Calculated properties

| formula | symmetry | case | measured | method | result |
|---|---|---|---|---|---|
| OsO2F | Cc | - | - | r2SCAN+rVV10 | calculated density 8.56 g cm⁻³; energy relative to competing phases 23 meV/atom; cohesive energy per atom 5.17 eV atom⁻¹ |
| double perovskite LiLa2ReO6 | - | - | - | r2SCAN meta-GGA | calculated density 7.53 g cm⁻³; energy relative to competing phases 35 meV/atom; cohesive energy per atom 6.26 eV atom⁻¹ |
| PtSi2B2P4 | P1 | - | - | DFT (PBE) | calculated density 4.98 g cm⁻³; cohesive energy per atom 4.94 eV atom⁻¹ |
| Cs4Mg4Pb3 | I4/mmm | - | - | r2SCAN meta-GGA | calculated density 4.12 g cm⁻³; cohesive energy per atom 1.81 eV atom⁻¹; density of states at the Fermi level 0.47 per eV per atom |
| Cr2OF5 | C2 | - | - | r2SCAN+U | calculated density 3.96 g cm⁻³; energy relative to competing phases 55 meV/atom |
| KRuF6 | R-3m | - | - | r2SCAN meta-GGA | calculated density 3.54 g cm⁻³; energy relative to competing phases -162 meV/atom |
| cubic perovskite BaNbO3 | - | - | - | r2SCAN meta-GGA | calculated density 6.70 g cm⁻³; energy relative to competing phases -34 meV/atom; cohesive energy per atom 6.51 eV atom⁻¹ |
| Sr3Co2RhO9 | Cm | - | - | r2SCAN+U | calculated density 5.81 g cm⁻³; energy relative to competing phases 14 meV/atom |
| HfCo3B | Pm-3m | spin-unpolarized | - | r2SCAN meta-GGA | calculated density 10.89 g cm⁻³; cohesive energy per atom 5.64 eV atom⁻¹; density of states at the Fermi level 0.09 per eV per atom |
| Tl2PtCl6 | Fm-3m | - | density = 5.76 g/cm³ (290 K) | r2SCAN+rVV10 | calculated density 5.95 g cm⁻³; energy relative to competing phases -126 meV/atom; cohesive energy per atom 3.12 eV atom⁻¹ |
| ZrCu2Al3 | P6/mmm | - | - | r2SCAN meta-GGA | calculated density 5.40 g cm⁻³; cohesive energy per atom 4.38 eV atom⁻¹; density of states at the Fermi level 0.40 per eV per atom |
| Ir3SbS4 | Cc | - | - | r2SCAN+rVV10 | calculated density 10.16 g cm⁻³; energy relative to competing phases 89 meV/atom; cohesive energy per atom 5.20 eV atom⁻¹ |